Relaxed structures from a DFT study of one H2O molecule on free-standing monolayer h-BN with a 16-atom hole (four rings, fused as in pyrene) whose 10 rim atoms each carry one H; the relaxed defect's two sides differ

They can include metastable forms, forms that only their symmetry keeps from distorting, and reference structures, such as a clean host or a free molecule. Many lattices were held, and may come from another functional. Learned potentials proposed many of the starting structures, and made any amorphous part.

A sheet (56 B, 12 H, 56 N and 1 O atoms), relaxed in r2SCAN+rVV10:
125
Lattice="19.9864 0 0 -9.9932 17.3087 0 0 0 14" pbc="T T F"
H 16.611 1.943 6.294
H 16.459 0.099 6.39
H 19.674 0.091 6.377
B 14.368 0.353 6.443
N 14.358 1.806 6.419
B 15.582 2.537 6.377
H 18.128 2.995 6.442
N 15.604 3.962 6.435
N 5.583 16.917 6.429
B 11.866 0.354 6.536
N 11.862 1.798 6.526
B 13.108 2.521 6.48
N -1.871 4.004 6.479
N 13.11 3.963 6.499
B -0.628 4.692 6.547
B 14.358 4.687 6.489
B 16.866 4.679 6.475
N -3.126 6.126 6.529
N 14.362 6.127 6.536
N 4.358 14.772 6.54
N 6.828 14.762 6.526
H 7.694 15.279 6.504
B 3.118 15.499 6.541
B 5.608 15.496 6.495
N 3.119 16.943 6.502
B 9.37 0.355 6.626
N 9.37 1.798 6.618
B 10.617 2.519 6.574
H 0.608 2.995 6.57
N 0.618 4.003 6.585
N 8.121 3.962 6.65
N 10.616 3.961 6.58
B 1.866 4.675 6.645
B 9.37 4.683 6.62
B 11.864 4.683 6.552
N -0.626 6.138 6.583
N 9.368 6.124 6.629
N 11.865 6.124 6.58
B -1.875 6.849 6.572
B 0.624 6.847 6.626
B 10.617 6.843 6.616
B 13.115 6.845 6.576
B 15.615 6.845 6.552
N -4.373 8.288 6.598
N -1.876 8.291 6.609
N 0.625 8.29 6.643
N 10.617 8.285 6.639
N 13.115 8.286 6.615
B -3.123 9.009 6.619
B -0.625 9.009 6.635
B 11.868 9.002 6.642
B 14.365 9.007 6.626
N 4.373 10.451 6.649
N 6.873 10.452 6.649
B 3.122 11.172 6.641
B 5.621 11.176 6.638
N 0.623 12.614 6.644
N 3.12 12.612 6.616
N 5.623 12.615 6.608
N 8.133 12.62 6.641
B 1.872 13.336 6.616
B 4.369 13.335 6.588
B 6.872 13.346 6.592
N -0.625 14.779 6.649
N 1.869 14.777 6.587
B 0.623 15.499 6.608
N 0.623 16.943 6.589
B 6.874 0.358 6.705
N 4.385 1.803 6.748
N 6.877 1.8 6.695
B 3.146 2.52 6.736
B 5.638 2.527 6.713
B 8.126 2.521 6.654
N 3.126 3.946 6.692
N 5.626 3.964 6.695
B 4.374 4.681 6.689
B 6.875 4.686 6.671
N 1.875 6.122 6.651
N 4.372 6.121 6.677
N 6.871 6.125 6.666
B 3.12 6.843 6.667
B 5.62 6.845 6.671
B 8.119 6.845 6.651
N 3.123 8.286 6.664
N 5.621 8.287 6.665
N 8.118 8.286 6.655
B 1.873 9.009 6.655
B 4.371 9.009 6.661
B 6.87 9.009 6.658
B 9.367 9.003 6.653
N -5.623 10.45 6.665
N 9.368 10.445 6.664
N 11.867 10.444 6.672
N -3.124 10.451 6.653
N -0.625 10.452 6.651
N 1.873 10.451 6.652
B -4.371 11.17 6.675
B -1.874 11.172 6.66
B 0.624 11.172 6.65
B 8.121 11.171 6.652
B 10.618 11.153 6.679
B 13.115 11.167 6.687
N -6.882 12.615 6.724
N -4.371 12.61 6.706
N -1.874 12.615 6.674
N 10.619 12.601 6.7
B -5.618 13.334 6.735
B -3.122 13.336 6.698
B -0.625 13.336 6.657
B 9.378 13.315 6.678
B 11.86 13.314 6.728
H 9.426 14.512 6.694
N -3.118 14.78 6.711
B -4.369 15.498 6.745
B -1.872 15.499 6.678
N -1.874 16.944 6.672
N -4.378 16.952 6.747
B 4.388 0.371 6.77
O 18.896 0.526 6.75
H 2.134 1.88 6.764
H -8.174 14.51 6.751
N -5.573 14.751 6.769
H -6.445 15.254 6.789
H -6.664 17.123 6.804
H 18.999 0.437 7.706

A sheet (56 B, 12 H, 56 N and 1 O atoms), relaxed in r2SCAN+rVV10:
125
Lattice="19.9864 0 0 -9.9932 17.3087 0 0 0 14" pbc="T T F"
H 19.617 0.045 6.293
H 16.614 1.944 6.376
H 16.463 0.098 6.485
B 14.37 0.354 6.527
N 14.361 1.807 6.499
B 15.585 2.538 6.458
H 18.127 2.996 6.53
N 15.606 3.963 6.515
N 5.586 16.918 6.519
B 11.869 0.355 6.612
N 11.865 1.8 6.597
B 10.62 2.52 6.64
B 13.11 2.523 6.554
H 0.612 2.997 6.645
N -1.869 4.005 6.564
N 10.618 3.963 6.644
N 13.113 3.965 6.572
B -0.626 4.694 6.629
B 11.866 4.685 6.621
B 14.36 4.688 6.566
B 16.868 4.681 6.558
N -3.124 6.128 6.614
N 14.364 6.128 6.615
B 15.617 6.847 6.635
N 4.361 14.773 6.629
N 6.831 14.764 6.619
H 7.696 15.283 6.601
B 3.12 15.5 6.626
B 5.611 15.498 6.586
N 3.121 16.944 6.583
B 9.372 0.356 6.697
N 9.372 1.799 6.683
B 8.128 2.522 6.717
N 0.62 4.005 6.662
N 8.123 3.964 6.712
B 1.869 4.676 6.718
B 6.877 4.687 6.736
B 9.372 4.684 6.684
N -0.624 6.139 6.666
N 1.877 6.123 6.729
N 6.873 6.127 6.736
N 9.37 6.126 6.697
N 11.867 6.126 6.651
B 0.626 6.848 6.709
B 3.123 6.845 6.746
B 5.623 6.847 6.746
B 8.122 6.846 6.723
B 10.619 6.845 6.688
B 13.117 6.846 6.653
B -1.873 6.85 6.659
N -4.371 8.289 6.685
N -1.873 8.293 6.699
N 0.627 8.291 6.729
N 3.125 8.288 6.748
N 5.624 8.289 6.746
N 8.121 8.288 6.734
N 10.619 8.286 6.717
N 13.118 8.287 6.697
B -3.121 9.011 6.709
B -0.623 9.011 6.724
B 1.875 9.01 6.742
B 4.373 9.011 6.746
B 6.872 9.011 6.741
B 9.369 9.004 6.734
B 11.87 9.003 6.724
B 14.367 9.009 6.712
N -3.121 10.452 6.745
N -0.623 10.453 6.742
N 1.876 10.452 6.741
N 4.375 10.453 6.738
N 6.875 10.453 6.738
B 0.626 11.174 6.74
B 3.124 11.173 6.73
B 5.623 11.177 6.727
B 8.123 11.173 6.741
N 0.626 12.616 6.733
N 3.123 12.613 6.706
N 5.626 12.616 6.7
N 8.136 12.621 6.733
B -0.623 13.337 6.744
B 1.875 13.337 6.704
B 4.371 13.336 6.678
B 6.875 13.348 6.685
N -0.623 14.78 6.733
N 1.871 14.779 6.672
B 0.626 15.5 6.689
N -1.871 16.945 6.745
N 0.625 16.944 6.664
B 4.391 0.372 6.833
B 6.877 0.359 6.774
O 18.873 0.432 6.774
N 4.388 1.804 6.807
N 6.879 1.801 6.757
H 2.137 1.881 6.821
B 3.149 2.521 6.796
B 5.641 2.529 6.774
N 3.128 3.947 6.758
N 5.628 3.965 6.758
B 4.376 4.682 6.756
N 4.375 6.123 6.75
N 9.37 10.447 6.751
N 11.87 10.445 6.759
N -5.621 10.451 6.755
B -4.369 11.172 6.766
B -1.871 11.174 6.751
B 10.62 11.154 6.768
B 13.117 11.169 6.777
N -6.88 12.616 6.816
N -4.369 12.611 6.796
N -1.872 12.616 6.764
N 10.621 12.602 6.793
B -5.616 13.335 6.825
B -3.12 13.337 6.786
B 9.38 13.316 6.772
B 11.863 13.315 6.822
H -8.171 14.511 6.848
H 9.428 14.513 6.79
N -3.115 14.781 6.794
B -4.366 15.499 6.825
B -1.869 15.501 6.758
N -4.375 16.953 6.818
N -5.571 14.752 6.854
H -6.442 15.255 6.873
H -6.662 17.125 6.866
H 19.089 0.303 7.707
